Simulation summary

monoclinic Ni1 Pt3 Si8 Ti4 (#6), neutral Si vacancy defect (next to 4 Pt and 2 Ti), 32-atom cell; DFT-PBEsol; electronic density of states near the Fermi level (within about 0.4 eV): 0.618 states/eV per atom